* individual W adatom on a one-atom-thick Au overlayer lattice-matched to its W(110) substrate: RPBE (remark: not checked against measurements; the adatom is metastable, as it's lower once it enters or rearranges the surface; functionals disagree on its spin; the added element's arrangement is assumed) activation energy for adatom hopping along the easiest direction 0.476 eV, E_exch, barrier for swapping with a top-layer atom 0.135 eV
* Cu monomer on a monolayer of Ru strained pseudomorphically to Ir(111): PBEsol (remark: not checked against measurements; the added element's arrangement is assumed) activation energy for adatom hopping along the easiest direction 0.145 eV
* a single Mo adatom on Ru(0001): PBEsol (remark: the same calculation in r2SCAN+rVV10 missed its lab check on barriers) activation energy for adatom hopping along the easiest direction 0.594 eV
* a single Mo adatom on Cu(100) with Pb in a quarter of its top layer: RPBE (remark: not checked against measurements; the adatom is metastable, as it's lower once it enters or rearranges the surface; it may sink or react before it hops; functionals disagree on its spin; the added element's arrangement is assumed) activation energy for adatom hopping along the easiest direction 0.377 eV, E_exch, barrier for swapping with a top-layer atom 0.332 eV
* single Ru adatom on the Co(0001) surface whose outermost layer is one-quarter Ni: r2SCAN+rVV10 (remark: not checked against measurements; the added element's arrangement is assumed) activation energy for adatom hopping along the easiest direction 0.140 eV
* single Cu adatom on the Ta(110) surface whose outermost layer is one-quarter Zr: RPBE (remark: not checked against measurements; the added element's arrangement is assumed) activation energy for adatom hopping along the easiest direction 0.604 eV
* a single Ru adatom on Hf(0001): r2SCAN+rVV10 (remark: this method missed its lab check on barriers; the program warned about an electronic state; the slab's magnetism may be an artefact) activation energy for adatom hopping along the easiest direction 0.244 eV
* isolated Mo adatom on single-layer MoS₂: HSE06//r2SCAN+rVV10 (remark: the same calculation in r2SCAN+rVV10 missed its lab check on barriers; functionals disagree on its spin) activation energy for adatom hopping along the easiest direction 0.126 eV
* a single Mo adatom on Mo(110) with Ag in a quarter of its top layer: RPBE (remark: not checked against measurements; the added element's arrangement is assumed) activation energy for adatom hopping along the easiest direction 1.594 eV, E_exch, barrier for swapping with a top-layer atom 1.157 eV
* a single Pd adatom on bare GaN(10-10): PBEsol (remark: the same calculation in r2SCAN+rVV10 missed its lab check on barriers) activation energy for adatom hopping along the easiest direction 0.447 eV, hopping barrier in the direction with the second-lowest diffusion barrier 0.734 eV
* single Cu atom adsorbed on graphene: r2SCAN+rVV10 (remark: this method missed its lab check on barriers) activation energy for adatom hopping along the easiest direction 0.004 eV
* a single W adatom on bare NiSi(010), in the setting Pnma, whose b is the shortest axis: RPBE (remark: the same calculation in r2SCAN+rVV10 missed its lab check on barriers; the thin slab distorts; the surface is metastable, as it has a lower form) activation energy for adatom hopping along the easiest direction 2.359 eV
* Cu adatom on bare TiN(100): r2SCAN+rVV10 (remark: this method missed its lab check on barriers; the program warned about an electronic state) activation energy for adatom hopping along the easiest direction 0.046 eV
* one Cu atom adsorbed on Si(111) with each topmost Si atom capped by a single F: rev-vdW-DF2 (remark: the same calculation in r2SCAN+rVV10 missed its lab check on barriers; a lower route may have been missed; the adatom is metastable, as it's lower once it enters or rearranges the surface; an idealized termination) activation energy for adatom hopping along the easiest direction 0.695 eV
* Rh self-adatom on Rh(111) with 25 at.% Sn in the outermost layer: PBEsol (remark: not checked against measurements; the added element's arrangement is assumed) activation energy for adatom hopping along the easiest direction 0.321 eV
* a single C adatom on bare θ-TaN(0001), ending in Ta: RPBE (remark: the same calculation in r2SCAN+rVV10 missed its lab check on barriers) activation energy for adatom hopping along the easiest direction 0.548 eV
* isolated Ru adatom on single-layer WS₂: rev-vdW-DF2 (remark: the same calculation in r2SCAN+rVV10 missed its lab check on barriers) activation energy for adatom hopping along the easiest direction 1.049 eV
* Co monomer on a monolayer of Ag strained pseudomorphically to Pt(111): r2SCAN+rVV10 (remark: not checked against measurements; the slab's magnetism may be an artefact; the added element's arrangement is assumed) activation energy for adatom hopping along the easiest direction 0.053 eV